Calculated properties

## ordered GaP0.4As0.6 (R3m), uniaxial strain ε = +2.25% along [11-20]
DFT-PBEsol results
volume per atom: 22 A^3/atom

## Na3AlP2 (C2/c), -4.5% biaxial strain in the (001) plane
PET-OMat-S+D3(BJ) (machine-learned potential) results
E_strain: 15.39 meV atom⁻¹
avg. in-plane stress (+ = tension): -2.781 GPa

## Li2NaBi (Fm-3m)
DFT (LDA) results
volume per atom: 20 A^3/atom

## rutile SnO2, -2% biaxial strain parallel to (001)
HSEsol results
calculated band gap: 2.5 eV
lab value: SnO2 (P42/mnm): band gap 3.6 eV (n-type)

## Ca3In (Fm-3m), +0.75% biaxial strain parallel to (111)
CHGNet 0.3.0 (machine-learned potential) results
remark: without LO-TO splitting
highest Γ-point phonon frequency: 160 cm-1

## LaBa2TaO6 (C2/m), on the lattice of LaPb2TaO6
HSE06@PBE results
calculated smallest valence-to-conduction band gap at the same k-point: 5.431 eV

## BaPbO3 (Imma), +0.8% biaxial strain parallel to (001)
PET-OMat-S (machine-learned potential) results
E_strain: 1.086 meV atom⁻¹
avg. in-plane stress (+ = tension): 1.314 GPa

## Mg2HgZnO4 (P4mm)
vdW-DF-cx results
remark: doubtful: it relaxed to a cell whose proportions differ from the given one's by over 8%
volume per atom: 11 A^3/atom